Calculated properties

We ran PBEsol on r2SCAN geometries on K on Ta's site in amorphous Ta39Al14N47 (mean over sites) (remark: not checked against measurements; a learned potential made the glass) and found that its E_f of the substitutional defect relative to bulk K and bulk Ta is 3.34 eV.

When an O atom (neighbours Ga at 1.77 Å (which has 3 O), Zn at 1.96 Å (4 O), In at 2.19 Å (5 O); 3.48 Å from the defect) at an O vacancy (charge +2; the missing O was bonded to 1 Ga and 2 Zn; nearest metals Zn at 2.2 Å, Ga at 2.7 Å, Zn at 2.8 Å, Zn at 3.0 Å and Ga at 3.5 Å) in amorphous InGaZnO4 (cooled at 3 K/ps) is calculated with LAK ΔSCF on r2SCAN geometries (remark: not checked against measurements; a learned potential made the glass; includes a lasting rearrangement of the glass; without the cell's charged background, about 0.2 eV higher per unit of positive charge), the ΔBE(O 1s) relative to the O mean in the defect-free film is 0.62 eV.

When the C-C pair (C_{N}–C_{N}) in sinoite (Si2N2O) (charge -1, spin 1/2, about C1 symmetry, nucleus: Si with 1 O at 1.63 Å, 2 N at 1.73 to 1.74 Å and 1 C at 1.78 Å, 1.78 Å from the atom with the most spin) is calculated with DD-PBE0 on HSE06 geometries (remark: the isotropic part lacks core polarization), the isotropic HFCC of ²⁹Si is 32.6 MHz and the ²⁹Si dipolar hyperfine coupling T (A∥ = a_iso + 2T) is -1.57 MHz.

We ran HSE06 at r2SCAN's lattice on Y on Ca's site next to interstitial H in CaF2 (Fm-3m) (charge 0, C4v symmetry, local vibrational mode: the 2nd highest of 3, 2-fold degenerate) and found that its mode frequency (harmonic) is 1013 1/cm.

When a C atom (in C6H18HfN3; bonded to 3 H and N; one of 6 alike) of the adsorbed product of the step N-H* + Hf(NMe2)4 → N-Hf(NMe2)3* + HNMe2 on AlN(10-10) surface with every topmost Al capped by one NH2 and every topmost N by one H (coverage 1.08 per nm²) is calculated with HSE06 ΔSCF on r2SCAN+rVV10 geometries (remark: not checked against measurements; the product may have lower forms), the core-level shift of C 1s, referenced to C bonded to 3 H and N in isolated Hf(NMe2)4, mean of 8 such atoms is -1.49 eV.

We ran HSE06 on Pd on Si's site in β-Si3N4 (P63/m) (charge -3, spin 1/2, about C1 symmetry, nucleus: N with 2 Si at 1.65 Å and 1 Pd at 2.13 Å, 2.13 Å from the atom with the most spin) and found that its spin-up minus spin-down p occupation in the atom's PAW sphere is 0.094 electrons.

When an O atom (neighbours Ga at 1.92 Å (which has 4 O), In at 2.15 Å (5 O), In at 2.25 Å (6 O), In at 2.34 Å (6 O); 3.96 Å from the defect) at an O vacancy (charge +2; the missing O was bonded to 1 In and 2 Ga; nearest metals Ga at 2.1 Å, In at 2.3 Å, Ga at 2.4 Å, Ga at 3.0 Å and In at 3.5 Å) in amorphous In-Ga oxide (In:Ga = 1:1) is calculated with LAK ΔSCF on r2SCAN geometries (remark: not checked against measurements; a learned potential made the glass; without the cell's charged background, about 0.2 eV higher per unit of positive charge), the ΔBE(O 1s) relative to the O mean in the defect-free film is 0.20 eV.

We ran PBEsol on Pt6 cluster on Rh(111) (lowest form found, unreacted with the surface) (remark: the same calculation in r2SCAN+rVV10 missed its lab check; a larger cell may hold a lower, longer shape; the program warned about an electronic state) and found that its average binding energy per atom of the supported cluster, free-atom reference (positive = bound) is 5.96 eV.

When Ge on Si's site next to N on Si's site in diamond cubic Si (Fd-3m) (net spin 1 μB at charge 0 and 0 μB at charge -1) is calculated with DD-r2SCAN (remark: from an extrapolated curve; such barriers missed their lab check, and real ones can be far lower), the Eb,p (classical, CC diagram, q = -1 before capture) is 0.29 eV.

We ran LAK on r2SCAN geometries on InAlP2 (P-4m2) with Se on 6.25% of the P sites (1.4×10²¹ cm⁻³) (ordered alloy, periodic array of neutral dopants, at the undoped r2SCAN lattice, no spin-orbit coupling) (remark: the same calculation in HSE06 missed its lab check) and found that its calculated Eg(doped) − Eg(undoped), taken between host-like band edges is 0.024 eV.

We ran optB88-vdW//rev-vdW-DF2 on the reaction Ir(CH2CHCH2)(CO)3(g) + 7 H2O2(g) → Ir(s) + 3 CO2(g) + 3 CO(g) + 3/2 H2(g) + 8 H2O(g) (remark: this method missed its lab check, putting depositions too far uphill) and found that its reaction energy without zero-point or thermal corrections is -19.64 eV, its ΔG at 200 °C with each gas at 1 bar is -24.87 eV, its ΔG at 300 °C with each gas at 1 bar is -25.85 eV and its ΔG at 400 °C with each gas at 1 bar is -26.80 eV.

We ran r2SCAN+rVV10 on 4H-SiC(0001)–H (one H per topmost Si) after Cl substitution at 3.1 sites per nm² (0.98 nm² cell) (remark: on the hexagonally stacked one of this polytype's two terraces; this method missed its lab check on level shifts) and found that its vacuum-level shift ΔE_vac from the unmodified surface, with the slab-interior potential as reference is 0.41 eV.

When a Zn atom (neighbours O at 1.84, 1.86 and 2.05 Å; nearest metal Zn at 2.67 Å; 2.53 Å from the defect) at an O vacancy (charge +2; the missing O was bonded to 2 Ga and 1 Zn; nearest metals Ga at 2.0 Å, Ga at 2.1 Å, Zn at 2.5 Å, Ga at 3.3 Å and Ga at 3.4 Å) in amorphous Ga-Zn mixed oxide with a molar Ga-to-Zn ratio of 1:1 is calculated with LAK on r2SCAN geometries (remark: such values missed their lab check; a learned potential made the glass; the sign means little, as η is near 1), the ⁶⁷Zn quadrupole coupling constant (C_Q) is 48.1 MHz and the asymmetry parameter η of the electric field gradient tensor is 0.92.

When a S interstitial (S_{i}) in trigonal Ta2N (P-31m) (another low site, S next to 6 Ta and 1 N, host N displaced off the lattice sites, 2.07 Å from the nearest ideal Ta site) is calculated with PBEsol on rescaled r2SCAN geometries (remark: not checked against measurements; the lowest interstitial has a host atom off its site, which may take a high barrier to reach), the relative energy E_rel with respect to the site most favoured by r2SCAN (S with 6 Ta and 1 N neighbours, host N pushed off its lattice site, no zero-point correction) is 0.04 eV.

We ran HSE06 on As incorporated on the O sublattice (As_{O}) in monoclinic ZrO2 (on the O site with 3 Zr neighbours at a mean 2.09 Å, net spin 1 μB at charge 0 and 0 μB at charge -1) (remark: it has rearranged away from the named sites; one charge is never the lowest (negative U); such energies were too low in their lab check) and found that its vertical transition energy for radiative electron capture, initial charge state 0 is 0.99 eV and its E_abs for electron photoemission to the conduction band from q = -1 (vertical) is 2.79 eV.

We ran PBEsol ΔSCF on r2SCAN+rVV10 geometries on a C atom (in a molecule with no bond to the surface; bonded to 3 H and N; one of 2 alike) of intact adsorbed SiMe3(NMe2) on hydroxylated α-Al2O3(0001) termination with 15.3 μ-OH/nm² (coverage 0.73 per nm²) (remark: not checked against measurements) and found that its C 1s core-electron binding energy (CEBE) relative to that of C with 3 H and one N as bonded neighbours in the free Me3SiNMe2 molecule is -0.78 eV.

We ran PBEsol (partly with r2SCAN force constants) + T-matrix and Boltzmann transport on C incorporated on the Be sublattice (C_{Be}) in wurtzite BeO (P63mc) (charge -2, C relaxed off the site, like an interstitial beside a vacancy, no free-carrier scattering, 1e20 defects/cm³, 300 K, relaxation-time approximation) (remark: the same calculation in r2SCAN missed its lab check on dopants that give free carriers; the defect's scattering is probably a little low) and found that its phonon frequency at 50% thermal conductivity accumulation is 7.4 THz and its phonon mean free path (MFP) at which cumulative κ reaches 50% of the total is 32 nm.

We ran B2GP-PLYP-D3(BJ)//ωB97X-D3(BJ) on the gas-phase ion-pair formation e⁻ + ZnMe(NMe2) → ZnMe⁻ + NMe2⁺ (rearranged) + e⁻ (remark: not checked against measurements) and found that its thermochemical threshold at 0 K is 7.94 eV.

When one N2 molecule in amorphous Na2Si2O5 network is calculated with PBE0-D3(BJ) on r2SCAN+rVV10 geometries (remark: not checked against measurements; a learned potential made the glass; in some cells a lower path may be missing, or what the saddle joins is unconfirmed, or the barrier is only a lower bound for its path, or one of the path's saddles is unconfirmed, so the barrier may be too low), the gas permeation barrier, taken as the maximum insertion energy along the easiest path through the glass with respect to the free gas (median of 5 supercells) is 1.54 eV and the median diffusion barrier over 5 cells (highest point on the lowest-barrier path through the glass, relative to the lowest-energy site) is 1.53 eV.

We ran TASK on r2SCAN geometries on InSb (F-43m) with P on 3.12% of the Sb sites (4.5×10²⁰ cm⁻³) (periodic array of neutral dopants, at the undoped r2SCAN+rVV10 lattice, no spin-orbit coupling) (remark: not checked against measurements) and found that its host-band free-carrier count per dopant is 0.00.

We ran r2SCAN with semicore states on an In atom (bonded to 6 O at 2.10 to 2.59 Å) in amorphous In-Ga-Zn-O (In:Ga:Zn = 2:3:1) (defect-free, quenched sample 3) (remark: such values missed their lab check, which had only other elements; a learned potential made the glass) and found that its nuclear quadrupole interaction constant C_Q(¹¹⁵In) is -208 MHz.

When the reaction O-SiH(NMe2)2* + H2O → O-SiH(NMe2)(OH)* + HNMe2 (co-reactant's ligand exchange; following O-H* + SiH(NMe2)3 → O-SiH(NMe2)2* + HNMe2; the grafted Si is bonded to one O of the surface) on hydroxylated monoclinic HfO2(-111), with 2.3 terminal OH and 2.3 bridging OH per nm² (1.31 nm² cell) is calculated with r2SCAN+rVV10 (remark: not checked against measurements; the by-product is still bonded), the energy of reaction with all products still adsorbed, relative to the isolated reactants is -0.97 eV.

We ran r2SCAN ΔSCF on HSE06 geometries on an N atom (bonded to 1 H at 1.02 Å and 2 Si at 1.72 to 1.74 Å; bonded to the added H; 0.1 Å into the amorphous Si3N4 from the interface) at interstitial H (charge +1; 0.9 Å into the amorphous Si3N4 from the interface) in a stack of Si3N4 on Si(001) (remark: atoms' shifts narrowly missed their lab check; one small model of the interface; a bond of the stack has broken) and found that its change in the same atom's N 1s binding energy on introducing the defect is 0.69 eV.

When N randomly substituted for Cu in monoclinic CuAl (C2/m) (6.0 per 100 lattice sites, or 12% of the Cu sites) is calculated with PBEsol (remark: the lattice partly rebuilt itself on relaxing), the typical nearest-neighbour N–N separation is 3.54 angstrom, the typical shortest N–Cu distance for each N atom is 2.70 angstrom, the typical shortest N–Al distance for each N atom is 1.88 angstrom, the typical nearest-neighbour Cu–Cu separation is 2.50 angstrom, the typical shortest Cu–Al distance for each Cu atom is 2.45 angstrom and the typical nearest-neighbour Al–Al separation is 2.79 angstrom.

When the reaction GaBr3* → GaBr3(g) at the added Ga atom (originally bonded to 6 F) on GaF3(01-12) with a single extra GaF3 formula unit (2.01 nm² cell) is calculated with RPBE//r2SCAN+rVV10 (remark: not checked against measurements), the desorption energy of the etching product is 0.20 eV.

When gaseous MnOCl2 (name: dichlorooxomanganese) is calculated with r2SCAN-D4//ωB97X-D3(BJ) (remark: not checked against measurements; this method's vertical and adiabatic electronic energies are in an impossible order, so at least one is poor), the vertical ionization energy is 10.26 eV and the IE_ad (rearranged cation structure) is 10.69 eV.

We ran r2SCAN on r2SCAN+rVV10 geometries on the reaction W-O + H2 → W-H + H-O of one molecule with one W-O bond in amorphous WO3 (at one 1.7 Å bond picked for a low product, with the attacked W bonded to 4 O, and the leaving O to 1 W) (remark: barely checked against measurements; a learned potential made the glass; its cells are open ones, with large voids; probably about 0.2 eV too low, to judge by coupled cluster on molecules; the search is unsure in glasses with a metal; reducing the cations instead may be far more favourable; the attacked bond doesn't fully break) and found that its TS energy (relative to the isolated molecule and bare glass) is 1.38 eV and its E_act with respect to the molecule's most favorable state next to the bond is 1.42 eV.

When the reaction MoO2(acac)2* → MoO2(CH3C(O)CHC(CH2)O)(acac)* + H* on Mo(321) precovered with 5.4 CO per nm² (1.67 nm² cell, acac: acetylacetonate) is calculated with rev-vdW-DF2 (remark: this method missed its lab check on clean surfaces' barriers; the surface itself rearranges; the layer rearranges into a higher form than its reference, and a lower one may exist; the clean surface was searched harder than the layer; it binds differently on the clean surface), the ETS(covered) − ETS(clean), both relative to the gas phase is 2.57 eV.

We ran G0W0@ωB97X-D3(BJ)//ωB97X-D3(BJ) on gaseous ZnMe(OPh) (name: methyl(phenoxo)zinc) (remark: not checked against measurements) and found that its electron binding energy of occupied level 14, numbered downward from the highest with degenerate levels taken together is 17.5 eV, its electron binding energy of occupied level 15, numbered downward from the highest with degenerate levels taken together is 17.6 eV, its electron binding energy of occupied level 16, numbered downward from the highest with degenerate levels taken together is 17.8 eV, its electron binding energy of occupied level 17, numbered downward from the highest with degenerate levels taken together is 19.2 eV, its electron binding energy of occupied level 18, numbered downward from the highest with degenerate levels taken together is 19.6 eV and its electron binding energy of occupied level 19, numbered downward from the highest with degenerate levels taken together is 22.4 eV.

We ran G0W0@ωB97X-D3(BJ)//ωB97X-D3(BJ) on gaseous YCl2(OiPr) (name: dichloro(isopropoxo)yttrium) (remark: not checked against measurements) and found that its electron binding energy of occupied level 1, numbered downward from the highest with degenerate levels taken together is 10.7 eV, its electron binding energy of occupied level 2, numbered downward from the highest with degenerate levels taken together is 11.4 eV, its electron binding energy of occupied level 3, numbered downward from the highest with degenerate levels taken together is 11.5 eV, its electron binding energy of occupied level 4, numbered downward from the highest with degenerate levels taken together is 11.9 eV, its electron binding energy of occupied level 5, numbered downward from the highest with degenerate levels taken together is 12.3 eV and its electron binding energy of occupied level 6, numbered downward from the highest with degenerate levels taken together is 13.2 eV.

We ran r2SCAN on S at the (10-13)[1-210] symmetric tilt grain boundary of hcp Ru (substituting on the most open Ru site, one solute atom per 0.67 nm²) (remark: this method missed its lab check) and found that its solute binding energy relative to a substitutional site in bulk Ru, negative if bound is -0.52 eV.

We ran ωB97M-V/SMD//B3LYP-D4 with no outer waters on aqueous-phase [Zn(C6H15NO3)(H2O)2]2+ (distorted octahedral, singlet, ligand bound by 3 alcohol OH and 1 amine N, protonated at coordinated alcohol O ×3; ligand, in any protonation state: triethanolamine) and found that its IAO partial charge of Zn is 1.55 e, its intrinsic atomic orbital charge on the triethanolamine ligand is 0.30 e, its mean IAO fragment charge per aquo ligand is 0.08 e and its most positive IAO partial charge among the hydrogen atoms is 0.440 e.